Crystal  System  Theory  Remark  Result
Ruddlesden-Popper Sr5Ti4O13  (001) film at +1% biaxial strain, space group Cmc21, the ideal Ruddlesden-Popper cell's axes a ≤ b  LDA  not checked against measurements; functionals disagree on how polar it is; the cell is polar, so this may be a frozen ferroelectric's response; its symmetry isn't settled  P$_{ion}$ (formal charges) 5.9 μC/cm²
amorphous SiO$_{2}$ with 4.1 OH groups per square nanometer  reaction O-H* + (O)2HfCl2* → (O)3HfCl* + HCl (later ligand exchange; following O-H* + HfCl4 → O-HfCl3* + HCl and then O-H* + O-HfCl3* → (O)2HfCl2* + HCl; the grafted Hf is bonded to two O and one OH of the surface), 1.45 nm² supercell  r2SCAN+rVV10  one patch of a glass that a learned potential made  transition-state interatomic distance of the H–Cl bond made in the reaction 1.30 Å; transition-state interatomic distance of the O–H bond broken in the reaction 2.10 Å; transition-state interatomic distance of the Hf–Cl bond broken in the reaction 2.87 Å; ν$_{i}$(TS), lower bound 43 cm-1
gas-phase reaction W(iPr)F5 → WF5 + iPr  -  ωB97M(2)//PBE0-D3(BJ)  -  BDE_298 193.2 kJ/mol
one Mo atom on free-standing pristine monolayer h-BN, at 4% biaxial tension  where it lands  r2SCAN+rVV10  this method missed its lab check  distance from the sheet's mid-plane 2.88 Å